Calculated properties

Sr3Al2O5Cl2 in I4/mmm
functional: r²SCAN
r2SCAN high-frequency relative permittivity: 3.36

rhombohedral LaOF in R-3m
functional: r²SCAN
r2SCAN high-frequency relative permittivity: 3.42

Ba2BiInO6 in C2/m
functional: r²SCAN
r2SCAN high-frequency relative permittivity: 5.53

MgCdSiSe4 in I-4
functional: r²SCAN
r2SCAN high-frequency relative permittivity: 5.74

TlBiO2 in C2/c
functional: r²SCAN
r2SCAN high-frequency relative permittivity: 5.78

CaAl2ThO6 in R32
functional: r²SCAN
r2SCAN high-frequency relative permittivity: 4.10

Li2CdCl4 in Imma
functional: r²SCAN
r2SCAN high-frequency relative permittivity: 2.91

CsAuH2 in P4/mmm
functional: r²SCAN
r2SCAN high-frequency relative permittivity: 3.56

CdGeO3 ilmenite in R-3
functional: r²SCAN
r2SCAN high-frequency relative permittivity: 4.19

PbO2 in P-3m1
functional: r²SCAN
r2SCAN high-frequency relative permittivity: 5.93
expt.: PbO2 (rutile type, P42/mnm): electronic permittivity 6.76 (from n squared)

LiAl3O(BO4)(BO3) in P2_1/m
functional: r²SCAN
r2SCAN high-frequency relative permittivity: 2.90

NaVO2(OH)2 in P2_12_12_1
functional: r²SCAN
r2SCAN high-frequency relative permittivity: 2.78

MgWO4·H2O in C2/c
functional: r²SCAN
r2SCAN high-frequency relative permittivity: 2.71

TaSe2I2 in P-1
functional: r²SCAN
r2SCAN high-frequency relative permittivity: 7.19

rhombohedral Al4C3 in R-3m
functional: r²SCAN
r2SCAN high-frequency relative permittivity: 7.24

chalcopyrite CuAlS2
functional: r²SCAN
r2SCAN high-frequency relative permittivity: 6.00

TlPb2O2Cl3 in C2/m
functional: r²SCAN
r2SCAN high-frequency relative permittivity: 4.84

Na5C2H3Cl5 in P2/m
functional: r²SCAN
r2SCAN high-frequency relative permittivity: 2.42

AgBiCl6 in C2
functional: r²SCAN
r2SCAN high-frequency relative permittivity: 4.68

LiSi5BO12 in C222_1
functional: r²SCAN
r2SCAN high-frequency relative permittivity: 1.80

KCl3 in Pbca
functional: r²SCAN
r2SCAN high-frequency relative permittivity: 3.01